Simulation summary

Compound	Symmetry	Method	Remark	net magnetization [μB/atom]
Rb3SmP2S8	P21, #4	r²SCAN+rVV10	4f moments left out	0.00
TlAgS	Pnma	HSE06 hybrid DFT	-	0.00
Ag24Sb7SiS32	Cm, #8	r²SCANh	-	0.00
CaTi2O5	Pmmn, #59	DFT (PBEsol)	-	0.00
lanthanum oxyorthosilicate	P21/c, #14	HSE06 hybrid DFT	-	0.00
Ba2AlGe2	C2/m	r2SCAN meta-GGA	the magnetic order is undecided	0.06
cubic lead titanate	-	r2SCAN meta-GGA	-	0.00
Zn2Ge2SbAs3	C2	r²SCAN+rVV10	-	0.00
Ag4SnSe5	P1, #1	r2SCAN meta-GGA	-	0.00
CsNaSe	P4/nmm	r²SCAN+rVV10	-	0.00
AgTe5	Cmcm	r2SCAN meta-GGA	-	0.00
SrCu2GeS4	I-42m, #121	r2SCAN meta-GGA	-	0.00
Al2BiP	I-42d, #122	r²SCAN+rVV10	-	0.00
Sr23Ca8YO32	P4/mmm, #123	r²SCAN0	-	0.00
Dy3TaO7	C2221, #20	r2SCAN meta-GGA	4f moments left out	0.00
Ca2AlF7	Pnma	r²SCAN+rVV10	-	0.00